Calculated properties

| Crystal | Symmetry | Case | Functional | Remark | Result |
|---|---|---|---|---|---|
| HfZrO4 | Pc | La on Zr's site next to a vacancy of O, polar orthorhombic phase, Hf and Zr in alternate (001) planes, charge 0, spin 1/2, on the O site with 1 Hf and 2 Zr at a mean 2.11 Å, about C1 symmetry, nucleus: O with 2 Zr at 2.11 to 2.34 Å and 2 Hf at 2.16 to 2.20 Å, 2.2 Å from the atom with the most spin | DD-PBE0 on HSE06 geometries | - | a_iso(¹⁷O) -14.2 MHz; A_dip(¹⁷O) (A∥ = A_iso + 2A_dip) -5.28 MHz; electric quadrupole interaction constant eQV_zz/h of O-17 -0.83 MHz; ∫(ρ↑ − ρ↓) dV over the atom's Voronoi cell 0.082 electrons |
| a-WO3 | - | reaction W-O + HF → W-F + H-O of one molecule with one W-O bond, at a typical W–O–W linkage of 109°, breaking bond 1.93 Å, target W bonded to 6 O, leaving O to 2 W | r²SCAN+rVV10 | a learned potential made the glass; its cells are open ones, with large voids | zero-point energy correction to the pre-reaction complex energy (relative to the free gas and the empty glass) 0.06 eV |
| a layer of atomic N on the Al/Ru-terminated RuAl(110) surface | - | 5.3 N atoms/nm² | RPBE on rescaled rev-vdW-DF2 geometries | the same calculation in rev-vdW-DF2 missed its lab check on pure metals | average N adsorption energy referenced to gaseous NH3 less 3/2 H2, negative if exothermic 0.47 eV |
| β-Si3N4(0001) with 6.0 NH2 and 6.0 NH per nm² | - | band of the symmetric N-H stretch of NH2 bonded to Hf (the lower in wavenumber of 2 such; one mode per cell) at the reacting site after the step N-H* + N-Hf(NH2)3* → (N)2Hf(NH2)2* + NH3 (earlier: HfCl4 binds at N-H and loses Cl as HCl, then NH3 replaces the grafted group's Cl with NH2, releasing HCl (three times)), 1.5 nm² cell | r²SCAN+rVV10 | such values missed their lab check in r2SCAN+rVV10; the product may have lower forms | vibrational frequency in the harmonic approximation 3453 cm-1; anharmonicity-corrected wavenumber (Morse model) 3294 cm-1; harmonic band position after H → D exchange 2497 cm-1 |